Crystal	Space group	System	Functional	Remark	Result
bare β-Si3N4(10-10)	-	C atom (bonded to 3 H and O) of intact adsorbed MeOH, coverage 0.76 per nm²	PBEsol ΔSCF on r2SCAN+rVV10 geometries	its lab check passed, but had no case like this; less sure, as electrons probably drifted into a level that the hole pulls down	C 1s core ionization energy (relative to the vacuum level of the surface with no adsorbate, calibrated using one experimental peak) 293.79 eV
4H-carborundum	P63mc	As dopant on a Si site complexed with a Be dopant on a Si site, 4H polytype, charge 0, spin 1/2, on the hexagonal site of Si and the quasi-cubic site of Si, about C1 symmetry, nucleus: Be with 3 C at 1.81 to 1.84 Å, part of the defect, 2.26 Å from the atom with the most spin	hybrid DFT (HSE06)	-	net p-electron spin within the atom's projector augmented-wave sphere 0.022 electrons
one H2 molecule on free-standing monolayer 1H-MoS2 with two neighbouring S vacancies in the upper face	-	-	RPBE-D3(0) on r2SCAN+rVV10 geometries	r2SCAN+rVV10 missed its lab check on the few such cases measured; the molecule can also react with the sheet	ΔE_ads for physisorption on the top side, negative when bound -0.080 eV
a-Si:H with C_H = 10 at.% (simulation cell: H12Si108)	-	one Kr atom	PBE0-D3(BJ) on r2SCAN+rVV10 geometries	not checked against measurements; a learned potential made the glass; in some cells a lower path may be missing	5-cell median of the bottleneck energy on the easiest permeation path through the glass, relative to the permeant in vacuum 4.50 eV; activation energy for diffusion, from the most stable site to the top of the easiest path through the glass (median of 5 cells) 4.78 eV